Simulation summary

We ran r2SCAN on an O atom (bonded to 2 In and 1 Zn; 3.42 Å from the defect) at an O vacancy holding one H (charge -1; as H on metal; the missing O was bonded to 1 In and 3 Zn; nearest metals Zn at 1.9 Å, Zn at 2.0 Å, Zn at 2.1 Å, In at 2.6 Å and Zn at 3.1 Å) in a-InZnO (In:Zn = 1:5) (remark: not checked against measurements; a learned potential made the glass; metals trap two of the electrons, and in HSE06 such forms are almost never as stable as charge +1; without the cell's charged background, about 0.2 eV higher per unit of positive charge; with the core hole its sign may differ) and found that its ΔE_B(O 1s, initial state) with respect to the pristine-film O average is -0.33 eV and its initial-state O 1s core-level binding energy shift relative to the same atom in the defect-free structure is -0.05 eV.